Computed values

[r2SCAN] Ag1 O2 Y1 [P2/m]: mass per unit volume = 6.131 g/cm3, average distance from each atom to its closest neighbor = 2.210 angstrom, a-axis length = 5.965 angstrom, unit-cell parameter b = 3.415 angstrom, c-axis lattice parameter = 6.088 angstrom, angle β between the conventional lattice vectors a and c = 92.10 °
[r2SCAN] Ga2 In1 Sb3 [C222₁]: mass per unit volume = 5.559 g/cm3, average distance from each atom to its closest neighbor = 2.688 angstrom, a-axis length = 6.284 angstrom, unit-cell parameter b = 18.78 angstrom, c-axis lattice parameter = 6.271 angstrom, average distance from the Sb site to its 4 nearest neighbors = 2.718 angstrom
[r2SCAN] Ga4AlAsP4 [R3m]: mass per unit volume = 4.030 g/cm3, average distance from each atom to its closest neighbor = 2.370 angstrom, a-axis length = 3.889 angstrom, c-axis lattice parameter = 47.62 angstrom, average distance from the P site to its 4 nearest neighbors = 2.372 angstrom
[PBEsol] ordered Al₀.₅Ga₀.₅ [R3̄m]: mass per unit volume = 4.798 g/cm3, average distance from each atom to its closest neighbor = 2.811 angstrom, a-axis length = 2.935 angstrom, c-axis lattice parameter = 13.46 angstrom, average distance from the Al site to its 12 nearest neighbors = 2.873 angstrom
[PBEsol] Al1 Fe2 [I4/mmm]: mass per unit volume = 6.615 g/cm3, average distance from each atom to its closest neighbor = 2.423 angstrom, average nearest-neighbor distance around Fe (CN = 8) = 2.448 angstrom
[HSE06] As1 Co2 O2 Sb1 [P2₁]: mass per unit volume = 7.683 g/cm3, average distance from each atom to its closest neighbor = 1.962 angstrom, a-axis length = 5.301 angstrom, unit-cell parameter b = 5.336 angstrom, c-axis lattice parameter = 5.297 angstrom, angle β between the conventional lattice vectors a and c = 90.50 °
[r2SCAN] RbMgInF4 [I4mm]: mass per unit volume = 4.315 g/cm3, average distance from each atom to its closest neighbor = 2.212 angstrom, a-axis length = 3.999 angstrom, c-axis lattice parameter = 14.47 angstrom, average distance from the In site to its 9 nearest neighbors = 2.853 angstrom
[r2SCAN] Ag4 Pt5 [I4/mmm]: mass per unit volume = 16.26 g/cm3, average distance from each atom to its closest neighbor = 2.807 angstrom, a-axis length = 8.563 angstrom, c-axis lattice parameter = 3.920 angstrom, average nearest-neighbor distance around Pt (CN = 12) = 2.824 angstrom
[r2SCAN] B2 Ca1 O3 S3 Zr1 [P1]: mass per unit volume = 3.218 g/cm3, average distance from each atom to its closest neighbor = 1.677 angstrom, a-axis length = 5.083 angstrom, unit-cell parameter b = 5.413 angstrom, c-axis lattice parameter = 6.772 angstrom, average distance from the Ca site to its 12 nearest neighbors = 2.957 angstrom
[r2SCAN] Cu1 O1 Sc1 Se1 [P4/nmm]: mass per unit volume = 5.704 g/cm3, average distance from each atom to its closest neighbor = 2.302 angstrom, a-axis length = 3.687 angstrom, c-axis lattice parameter = 8.714 angstrom, average distance from the Se site to its 4 nearest neighbors = 2.503 angstrom
[r2SCAN] N3 Sr3 Ta1 [Cmcm]: mass per unit volume = 5.737 g/cm3, average distance from each atom to its closest neighbor = 2.240 angstrom, a-axis length = 9.122 angstrom, unit-cell parameter b = 11.17 angstrom, c-axis lattice parameter = 5.523 angstrom, avg. 1NN shell distance (Sr site) = 2.722 angstrom
[r2SCAN] Al1 Li1 Se2 [P4̄m2]: mass per unit volume = 3.492 g/cm3, average distance from each atom to its closest neighbor = 2.434 angstrom, a-axis length = 3.888 angstrom, c-axis lattice parameter = 6.036 angstrom, average distance from the Al site to its 4 nearest neighbors = 2.406 angstrom
[r2SCAN] Co1 Ni3 Ta2 [R3̄m]: mass per unit volume = 13.18 g/cm3, average distance from each atom to its closest neighbor = 2.499 angstrom, a-axis length = 4.719 angstrom, c-axis lattice parameter = 11.70 angstrom, average nearest-neighbor distance around Co (CN = 6) = 2.378 angstrom, average nearest-neighbor distance around Ni (CN = 6) = 2.366 angstrom
[r2SCAN] ordered Ta₁.₅Nb₀.₅Ru [Amm2]: mass per unit volume = 14.06 g/cm3, average distance from each atom to its closest neighbor = 2.746 angstrom, a-axis length = 4.504 angstrom, unit-cell parameter b = 4.504 angstrom, c-axis lattice parameter = 9.756 angstrom, average nearest-neighbor distance around Ta (CN = 14) = 2.965 angstrom
[r2SCAN] Fe1 Ni1 Sb1 [P6̄2m] (remark: not the ground state): mass per unit volume = 8.471 g/cm3, average distance from each atom to its closest neighbor = 2.547 angstrom, a-axis length = 6.261 angstrom, c-axis lattice parameter = 4.093 angstrom, average nearest-neighbor distance around Sb (CN = 9) = 2.635 angstrom
[r2SCAN] CoAuAgIn2 [P3m1]: mass per unit volume = 10.20 g/cm3, average distance from each atom to its closest neighbor = 2.707 angstrom, a-axis length = 4.453 angstrom, c-axis lattice parameter = 5.625 angstrom, average distance from the Co site to its 11 nearest neighbors = 2.816 angstrom
[r2SCAN] As1 Ca5 P7 [Cm]: mass per unit volume = 2.758 g/cm3, average distance from each atom to its closest neighbor = 2.460 angstrom, a-axis length = 6.955 angstrom, unit-cell parameter b = 11.93 angstrom, c-axis lattice parameter = 7.512 angstrom, angle β between the conventional lattice vectors a and c = 108.1 °
[r2SCAN] Na2TiCl6 [P-3m1]: mass per unit volume = 2.137 g/cm3, average distance from each atom to its closest neighbor = 2.459 angstrom, a-axis length = 6.792 angstrom, average distance from the Na site to its 12 nearest neighbors = 3.440 angstrom
[rVV10] ordered MoS₀.₂₅Se₁.₇₅ [P3m1]: mass per unit volume = 6.421 g/cm3, average distance from each atom to its closest neighbor = 2.565 angstrom, a-axis length = 3.338 angstrom, c-axis lattice parameter = 25.96 angstrom, average distance from the Mo site to its 6 nearest neighbors = 2.572 angstrom
[r2SCAN] MgMn3Se3Te [P3m1] (remark: not the ground state): mass per unit volume = 4.178 g/cm3, average distance from each atom to its closest neighbor = 2.585 angstrom, a-axis length = 4.278 angstrom, c-axis lattice parameter = 13.88 angstrom, average distance from the Mn site to its 4 nearest neighbors = 2.626 angstrom
[r2SCAN] Ga4 Hf1 Sb4 Sc3 [I4mm]: mass per unit volume = 6.812 g/cm3, average distance from each atom to its closest neighbor = 2.860 angstrom, a-axis length = 5.702 angstrom, c-axis lattice parameter = 16.18 angstrom, average distance from the Sc site to its 9 nearest neighbors = 2.999 angstrom
[r2SCAN] Mg3 S4 Se2 Zn3 [P3m1]: mass per unit volume = 3.459 g/cm3, average distance from each atom to its closest neighbor = 2.403 angstrom, a-axis length = 3.979 angstrom, c-axis lattice parameter = 19.44 angstrom, average distance from the Mg site to its 4 nearest neighbors = 2.450 angstrom
[r2SCAN] Hg1 S2 Zr1 [R3̄m]: mass per unit volume = 5.679 g/cm3, average distance from each atom to its closest neighbor = 2.841 angstrom, a-axis length = 3.663 angstrom, average distance from the S site to its 3 nearest neighbors = 2.567 angstrom
[r2SCAN] ordered BaSe₀.₇₅Te₀.₂₅ [Pmmm]: mass per unit volume = 4.917 g/cm3, average distance from each atom to its closest neighbor = 3.338 angstrom, a-axis length = 4.767 angstrom, unit-cell parameter b = 6.771 angstrom, c-axis lattice parameter = 9.561 angstrom, average distance from the Ba site to its 6 nearest neighbors = 3.379 angstrom
[rVV10] S3 Sn2 [P3̄m1]: mass per unit volume = 4.578 g/cm3, average distance from each atom to its closest neighbor = 2.704 angstrom, a-axis length = 3.938 angstrom, c-axis lattice parameter = 9.008 angstrom, avg. 1NN shell distance (S site) = 2.769 angstrom; vs lab value: S3 Sn2 (ottemannite, Pnma): density = 4.87 g/cm³ (synthetic)
[r2SCAN] B1 Ga3 In2 P6 [Pmm2]: mass per unit volume = 4.316 g/cm3, average distance from each atom to its closest neighbor = 2.340 angstrom, a-axis length = 3.819 angstrom, unit-cell parameter b = 3.820 angstrom, c-axis lattice parameter = 16.76 angstrom, average distance from the P site to its 4 nearest neighbors = 2.371 angstrom
[r2SCAN] Ca2 Ga1 O6 Sb1 [I4/m]: mass per unit volume = 5.318 g/cm3, average distance from each atom to its closest neighbor = 2.060 angstrom, a-axis length = 5.397 angstrom, c-axis lattice parameter = 7.881 angstrom, average nearest-neighbor distance around Ca (CN = 12) = 2.743 angstrom
[r2SCAN] B1 In4 P5 [R3m]: mass per unit volume = 4.503 g/cm3, average distance from each atom to its closest neighbor = 2.383 angstrom, a-axis length = 4.013 angstrom, c-axis lattice parameter = 49.57 angstrom, avg. 1NN shell distance (P site) = 2.461 angstrom
[r2SCAN] α-LiFeO2-type LiInO₂: mass per unit volume = 5.854 g/cm3, average distance from each atom to its closest neighbor = 2.171 angstrom, a-axis length = 4.333 angstrom, c-axis lattice parameter = 9.291 angstrom, average distance from the In site to its 6 nearest neighbors = 2.176 angstrom; vs lab value: a = 4.316, c = 9.347 Å (tetragonal, α-LiFeO2 type, X-ray diffraction)
[r2SCAN] Mg2Sc2Pt4B [I4/mmm]: mass per unit volume = 10.60 g/cm3, average distance from each atom to its closest neighbor = 2.318 angstrom, a-axis length = 6.215 angstrom, c-axis lattice parameter = 7.537 angstrom, avg. 1NN shell distance (Pt site) = 2.090 angstrom
[PBEsol] Cd2 Mg1 S1 Te2 [P3m1]: mass per unit volume = 4.907 g/cm3, average distance from each atom to its closest neighbor = 2.659 angstrom, a-axis length = 4.402 angstrom, c-axis lattice parameter = 10.82 angstrom, average distance from the Mg site to its 4 nearest neighbors = 2.643 angstrom
[r2SCAN] Ca2 Cu1 I1 O2 [R3̄m]: mass per unit volume = 4.035 g/cm3, average distance from each atom to its closest neighbor = 2.222 angstrom, a-axis length = 3.861 angstrom, c-axis lattice parameter = 28.94 angstrom, average distance from the I site to its 6 nearest neighbors = 3.304 angstrom